DFT results

According to HSE06, N at the O position paired with Li at the Zn position in InGaZnO4 (space group P2/m) (Ga and Zn ordered in rows, charge -1, spin 1/2, on the O site with 2 Ga and 2 Zn at a mean 2.03 Å, about Cs symmetry, nucleus: Zn with 1 N at 1.96 Å and 3 O at 1.98 to 2.05 Å, 1.96 Å from the atom with the most spin) (remark: the isotropic part lacks core polarization) has a ⁶⁷Zn isotropic hyperfine interaction A_iso of -27.2 MHz and a ⁶⁷Zn anisotropic hyperfine constant b (A∥ = a + 2b) of -1.28 MHz. According to r²SCAN on HSE06 geometries, a vacancy of O next to a vacancy of Zn in wurtzite ZnO (space group P63mc) (charge +1, spin 1/2, about C1 symmetry, nucleus: Zn with 4 O at 1.93 to 2.00 Å, 2.0 Å from the atom with the most spin, the lower in isotropic coupling's size of 2 such) (remark: the isotropic part lacks core polarization) has a ⁶⁷Zn isotropic hyperfine interaction A_iso of -17.5 MHz and a ⁶⁷Zn anisotropic hyperfine constant b (A∥ = a + 2b) of -1.78 MHz.